Task: estimate the DFT-HSE06 result for BaSr2As2 in P-3m1.
Answer: ⟨d⟩ from the As site to its 7 NNs 3.305 Å

Q: What does DFT-PBEsol give for AsSO3F in P21/m?
A: The ⟨d⟩ from the As site to its 7 NNs is 2.397 Å.